amorphous In-Ga-O with In:Ga = 3:1, O atom (bonded to 3 In and 1 Ga; to 2 In and 1 Ga without the defect; 3.46 Å from the defect) at interstitial H (charge -1; as H on metal; nearest metals In at 1.8 Å, In at 2.0 Å, Ga at 3.3 Å, Ga at 3.4 Å and Ga at 3.5 Å) by LAK on r2SCAN geometries (remark: such values missed their lab check; a learned potential made the glass; usually not the lowest form at this charge; includes a lasting rearrangement of the glass) => quadrupole coupling C_Q of ¹⁷O 2.17 MHz
gas-phase reaction Ca(OiPr)2 → Ca(OH)(OiPr) + propene by ωB97M-V//PBE0-D3(BJ) (remark: not checked against measurements) => reaction enthalpy at 298 K 59.6 kJ/mol, Gibbs energy of reaction at 298 K and 1 bar 9 kJ/mol, Gibbs energy of reaction at 500 K and 1 bar -27 kJ/mol, Gibbs energy of reaction at 700 K and 1 bar -64 kJ/mol
gas-phase ion-pair formation e⁻ + Si(NH2)(NMe2)2 → Si(NH2)(NMe2)⁺ + NMe2⁻ + e⁻ by ωB97M-V//ωB97X-D3(BJ) (remark: not checked against measurements) => thermochemical threshold energy at 0 K 9.21 eV
Si_2O≡Si dangling bond near the interface in Si(001)/SiO2/HfO2, 0.6 Å into the Si from interface 1, the upper (001) face of Si against SiO2, total charge 0, reaction: Si-H + H′2 → Si-H′ + HH′ by HISS (remark: one path at one site in one model; more than one step, with one saddle converged; the same calculation in HSE06 missed its lab check) => forward barrier 1.97 eV, reverse barrier 2.40 eV
aqueous cleavage of the Si-O bond of SiF3-OAs(OH)2 (a cluster model of arsenic-doped oxide) by acid hydrolysis with H3O⁺, with 3 extra explicit water molecules and 1 M etchant, via an associative route by PBE0-D3(BJ)/SMD//B3LYP-D4 (remark: this method missed its lab check; the change with temperature is unreliable; probably too high, as the hydronium must stay beside the bond) => log10 of the Eyring rate per bond in s⁻¹ (80 °C, 1 mol/L of etchant) 3.3, log10 of the Eyring rate per bond in s⁻¹ (160 °C, 1 mol/L of etchant) 2.8
antipolar orthorhombic (Pbca) ZrO2 with Y on 12.5% of the cation sites and compensating vacancies on 3.12% of the O sites, with the dopants filling adjacent cation planes in turn, normal to the polar phase's b axis, σ = 0, Zr28Y4O62 supercell by DFT-LDA (remark: not checked against measurements; the polar phase is strongly distorted) => energy relative to the polar Pca21 phase -1.0 meV per formula unit
anatase TiO2 supercell of 16 formula units with 1 Ti replaced by Ca and 1 O vacancy, most stable configuration found, fully relaxed, Pm symmetry, ideal anatase axes, a ≤ b by r2SCAN+rVV10 (remark: this method missed its lab check; functionals give different space groups; the cell is polar, so this may be a frozen ferroelectric's response) => soft-mode frequency along a 136 cm-1, soft-mode frequency along b 258 cm-1, soft-mode frequency along c 326 cm-1, soft-mode share of the ionic permittivity along a 0.17, soft-mode share of the ionic permittivity along b 0.40, soft-mode share of the ionic permittivity along c 0.22
gas-phase dissociation HfCl3(dmp)⁺ → HfCl2(dmp) + Cl⁺, dmp: 3-dimethylaminopropyl by ωB97M-V//ωB97X-D3(BJ) (remark: not checked against measurements) => dissociation energy at 0 K 10.36 eV